DFT results

Formula	System	Method	WBI of the B–O bond to the leaving group	q<sub>IAO</sub>(central B) [e]	Leaving O atom charge (IAO) [e]	WBI(B–F, new bond)
the second intermediate in the aqueous cleavage of the B-O bond of B(OH)2-OSi(OH)3 (a cluster model of borosilicate glass) by HF2⁻ with NH4⁺	3 further explicit waters, etchant at 1 mol/L, its parts already together, associative path; at this point: adduct	ωB97M-V/SMD//B3LYP-D4	0.51	0.96	-0.79	0.73